DFT results

Compound	Symmetry	System	Theory	Result
CaAl2SiSn	P3m1, #156	lattice fixed to that of SrAl2SiSn	N12	DOS near EF (about ±0.2 eV) 0.257 states/eV per atom
NbRhCo4	F-43m, #216	-	WC	DOS near EF (about ±0.2 eV) 1.629 states/eV per atom; spin polarization near the Fermi level -60.42 %; maximum local spin moment 1.335 μB
Nb2TaMo	Pmmm	-	HSE06	DOS near EF (about ±0.2 eV) 0.875 states/eV per atom; mean carrier speed at the Fermi energy 6.949 10⁵ m/s
Ti3Mo2Pt	P4/mmm, #123	under an applied pressure of 2 GPa	MS2	DOS near EF (about ±0.2 eV) 1.008 states/eV per atom
Hf3TiN	Pm-3m, #221	-	HSE06	DOS near EF (about ±0.2 eV) 0.765 states/eV per atom
HfRhNiCu	Pmmm, #47	biaxial ε∥ = -0.8%, (001) plane	r2SCAN	DOS near EF (about ±0.2 eV) 0.268 states/eV per atom; mean carrier speed at the Fermi energy 3.064 10⁵ m/s; E(ε) − E(0) 1.749 meV per atom; average of the two in-plane principal stresses (tension taken as positive) -2.574 GPa
IrNiCu	I4mm, #107	lattice fixed to that of CoNiCu	LDA	DOS near EF (about ±0.2 eV) 1.099 states/eV per atom; mean carrier speed at the Fermi energy 2.988 10⁵ m/s
AgHf2Ti	P4/mmm, #123	-	r2SCAN	DOS near EF (about ±0.2 eV) 0.857 states/eV per atom; mean carrier speed at the Fermi energy 2.636 10⁵ m/s